formula  case  functional  remark  core-level Al 2p3/2 binding-energy shift (relative to the substrate's own line) [eV]
Al2O3(0001) (α phase, clean surface)  surface Al atom (bonded to 3 O, and to N of the adsorbate; 0.4 Å above the adsorbate-free surface's top heavy atom; Al-O 1.73 to 1.75 Å, Al-adsorbate N 1.94 Å) beside intact adsorbed Ta(NMe2)5, coverage 0.73 per nm²  HSE06 ΔSCF on r²SCAN+rVV10 geometries  its lab check passed, but had no case like this; partly dissociated, with a bond stretched by over 18%; at best metastable, as a reacted form is lower  -1.01
clean AlN(10-10)  surface Al atom (bonded to 3 N, and to O of the adsorbate; level with the adsorbate-free surface's top heavy atom; Al-N 1.78 to 1.90 Å, Al-adsorbate O 1.87 Å; one of 2 alike) beside reacted dicobalt hexacarbonyl tert-butylacetylene (rearranged), coverage 0.59 per nm²  HSE06 ΔSCF on r²SCAN+rVV10 geometries  its lab check passed, but had no case like this; other products may be lower  0.32